Calculations on the V-Fe-Co compound V2FeCo3 (space group C2, No. 5) ((001)-plane biaxial strain: +3%) with GGA-PBEsol yield a longest Co bond length in the first coordination shell of 2.695 angstrom and a strain perpendicular to the (001) plane of -2.112 %.

With r²SCAN, we obtain for the Fe-Ir-Zn compound FeIr2Zn (space group R-3m, No. 166) (up-up-down-down magnetic structure) a highest spin magnetic moment among all atomic sites of 3.142 Bohr magnetons.

Calculations on hexagonal CuS with HSE (remark: doubtful: it includes the strain energy of another functional's geometry) yield a formation energy of -0.25 eV/atom. As measured, it has a formation enthalpy of -53.1 kJ/mol, or -0.275 eV/atom (298 K).

With PET-OMAD-S (machine-learned potential), we obtain for the strontium magnesium tin selenide SrMgSn2Se4 (space group Imma, No. 74) (Imma ordering, 62% unlike pairs) a volume per atom of 25.9 A^3/atom.

With PET-OMat-S (machine-learned potential), we obtain for the Mn-Fe-Ga compound MnFe2Ga3 (space group Cmmm, No. 65) a lowest zone-center optical phonon frequency (negative if imaginary) of 142.1 cm^-1.

With rVV10, we obtain for ordered Hf0.5Ti0.5SeTe (space group Cm, No. 8) a lowest zone-center optical phonon frequency (negative if imaginary) of 66.20 cm^-1.

Calculations on MgTaRuPt (space group F-43m) with MACE-MPA-0 (machine-learned potential) yield a volume per atom of 15.7 A^3/atom.

With PET-OMat-S (machine-learned potential), we obtain for Sc5PdGe4 (space group P4/mmm) (remark: without LO-TO splitting) an ω_max(Γ) of 226 cm^-1.

With DD-r2SCANH, we obtain for the strontium zirconium oxide Sr4Zr3O10 (space group I4/mmm, No. 139) a computed band gap of 5.69 eV.

With r²SCAN, we obtain for SrAuAl2Ge (space group I4mm) a lattice parameter a of 4.298 angstrom, a lattice parameter c of 11.29 angstrom, a mass per unit volume of 6.544 g/cm³, an average nearest-neighbor distance of 2.708 angstrom, a minimum first-shell distance around Al of 2.543 angstrom and a longest Al bond length in the first coordination shell of 3.039 angstrom.

With TM, we obtain for the titanium tantalum carbide Ti4TaC5 (space group I4/m, No. 87) (pressure: 15 GPa) a density of electronic states g(E) within roughly 0.2 eV on either side of the Fermi level of 0.207 states/eV per atom.

Calculations on the vanadium molybdenum platinum telluride VMo2PtTe8 (space group P2/m, No. 10) with rev-vdW-DF2+SOC yield a magnetization M of 0.13 μ_B/atom.

With GGA-PBEsol, we obtain for Mg4WTe3O16 (space group C2, No. 5) ((001) in-plane biaxial strain of -3%, no out-of-plane cell relaxation) (remark: doubtful: two programs disagree under PBEsol) a strain energy E_s of 22.12 meV atom⁻¹.

With HSE, we obtain for the Sc-Ag-Ni-Ga compound ScAgNiGa (space group P63mc, No. 186) a computed band gap of 0.00 eV.

Calculations on the beryllium cadmium mercury selenide BeCdHgSe3 (space group P3m1, No. 156) with HSE yield a volume per atom of 25.0 A^3/atom.

With r²SCAN, we obtain for an ultrathin sheet of UNI a highest spin magnetic moment among all atomic sites of 1.627 Bohr magnetons.

With GGA-PBEsol, we obtain for the lanthanum gold nitride La3AuN3 (space group P4/mmm, No. 123) a lowest zone-center optical phonon frequency (negative if imaginary) of 81.64 cm^-1.

Calculations on NaSrHgBi (space group F-43m) with r²SCAN yield a computed E_g^dir of 0.681 eV.

With GGA-PBEsol, we obtain for the Hf-Ni-Co compound Hf8NiCo3 (space group P4/mmm, No. 123) a density of electronic states g(E) within roughly 0.4 eV on either side of the Fermi level of 1.029 states/eV per atom, a spin polarization P close to the Fermi level of -8.31 % and a highest spin magnetic moment among all atomic sites of 0.543 Bohr magnetons.

Calculations on ordered AlP0.5As0.5 (space group R-3m, No. 166) with GGA-PBEsol yield a hole effective mass (harmonic mean over directions) of 0.239 m_0, a G_VRH of 38.27 GPa, a Young's modulus (Voigt–Reuss–Hill average) of 97.41 GPa, a C11 of 128.5 GPa and a C12 of 44.95 GPa.

Calculations on Ni3AgSn3 (space group Cm) with PET-OMat-S (machine-learned potential) yield a bulk modulus B_0 of 97 GPa.

Calculations on HgCuSSe (space group P3m1) with PET-OMat-S (machine-learned potential) yield a lowest zone-center optical phonon frequency (negative if imaginary) of 21.58 cm^-1.

Calculations on the strontium bismuth oxide SrBi2O6 (space group P-31m, No. 162) (+2% [11-20] uniaxial strain) with r²SCAN yield a median optical transition energy of 7.473 eV, a strain energy E_s of 2.255 meV atom⁻¹ and a uniaxial normal stress (compression negative) of 2.372 GPa.

Calculations on Ge7Si2C (space group R3m, No. 160) with GGA-PBEsol yield a density of electronic states g(E) within roughly 0.2 eV on either side of the Fermi level of 0.096 states/eV per atom.